crystal; symmetry; system; theory; remark; result
Bi2S3 (bismuth sulfide); -; two-dimensional structure, in the unit cell of Bi2Se3; DFT-PBEsol; doubtful; directionally averaged hole effective mass (harmonic mean) 0.773 m₀
AlB3As4; P-6m2; -; PBE+D3(BJ); -; directionally averaged hole effective mass (harmonic mean) 0.470 m₀
ordered AlP0.25As0.75; P-4m2, No. 115; -; PBE+D3(BJ); -; "directionally averaged hole effective mass (harmonic mean) 0.269 m₀; G_VRH 43.20 GPa; Hill-averaged Young's modulus 109.0 GPa; elastic constant C11 142.3 GPa; elastic constant C12 29.33 GPa"
LiLa2FeO6; R-3, No. 148; biaxially strained by +2.4% in the (0001) plane; DFT-r2SCAN; -; "directionally averaged hole effective mass (harmonic mean) 1.242 m₀; maximum local spin moment 2.574 μB; strain energy per atom 8.603 meV/atom; average in-plane stress (tensile positive) 5.299 GPa"
Ba2AlTaO6 (barium aluminum tantalate); Fm-3m, No. 225; -; SCAN; -; directionally averaged hole effective mass (harmonic mean) 1.151 m₀
AlInGa4P4As2; Cm, No. 8; biaxially strained by -2% in the (100) plane; DFT-PBEsol; -; "directionally averaged hole effective mass (harmonic mean) 0.203 m₀; strain energy per atom 9.743 meV/atom; average in-plane stress (tensile positive) -3.689 GPa"
Ba4PbSn5O15; P4/mmm, No. 123; -; DFT-PBE; -; directionally averaged hole effective mass (harmonic mean) 1.665 m₀
TaNbO5; Pmc21; -3% uniaxial strain along [100]; DFT-r2SCAN; -; directionally averaged hole effective mass (harmonic mean) 1.635 m₀
Li2BiNbO6; Amm2, No. 38; +3% [010] uniaxial strain; revPBE; -; directionally averaged hole effective mass (harmonic mean) 3.054 m₀
ordered In0.2Ga0.6Al0.2P; R3m, No. 160; +2.25% (0001) biaxial strain, out-of-plane dimension fixed; DFT-PBEsol; -; "directionally averaged hole effective mass (harmonic mean) 0.231 m₀; strain energy per atom 12.49 meV/atom; average in-plane stress (tensile positive) 3.992 GPa"
ordered Sn0.25Ge0.25Si0.5O2; Pmmm, No. 47; -; DFT-PBEsol; -; directionally averaged hole effective mass (harmonic mean) 1.427 m₀
W4S5Se3; P3m1; -1.5% biaxial strain in the (0001) plane, other dimensions held; GFN1-xTB (tight binding); -; "directionally averaged hole effective mass (harmonic mean) 1.314 m₀; strain energy per atom 5.864 meV/atom; average in-plane stress (tensile positive) -3.669 GPa"